Simulation summary

Within EAM (force field), Ag4Au4Al [No. 8] (+2% biaxial strain in the (001) plane) is found to have an atomic volume of 16.9 Å3/atom.
Ta2WMo6 [C2/m] (+1% uniaxial strain along [001]) was studied in PBEsol, where its atomic volume equals 15.9 Å3/atom.
Within r2SCAN, ZrScAg8 [No. 12] is found to have an atomic volume of 18.2 Å3/atom.
CrPt6P [No. 123] was studied in PBEsol, where its atomic volume equals 14.6 Å3/atom.